DFT results

the silyl-transfer reaction SiH₃N(CH₃)₂ + SiHCl₃ → SiH₃SiCl₃ + HN(CH₃)₂ in the gas phase was studied in PBE0-D3(BJ) on a saddle from the learned potential OrbMol-v2 (remark: not checked against measurements; DFT didn't confirm this saddle), where its relative electronic energy of the singlet TS for step 2 of 2 (separated reactants taken as zero) equals 84.1 kJ/mol.